Computed values

Mn2Fe [C2/m], (100)-oriented surface, 17.3 Å thick / BEEF-vdW / calculated energy band gap: 0.0 eV
HfO2 (hafnia) [P4_2/nmc] / B3LYP / calculated largest eigenvalue gap in the neighborhood of the Fermi level: 6.666 eV / calculated energy of the lowest unoccupied state relative to the highest occupied state: 6.666 eV; vs experiment: HfO2 (phase not stated): band gap = 5.9 eV
Zn2SnSe2S2 [P2] / r²SCAN / strong-absorption onset (α = 10 μm⁻¹): 2.626 eV / reflectance (589 nm): 23.30 % / n at 589 nm: 2.849 / Im(ñ) at 589 nm: 0.208 / n at 193 nm: 2.326 / Im(ñ) at 193 nm: 1.709
MgBeSe2 [I-42d], Sb dopant on a Se site, 1 out of 16 / r²SCAN / total spin moment per cell: 0.999 μB / highest spin moment of any atom: 0.296 μB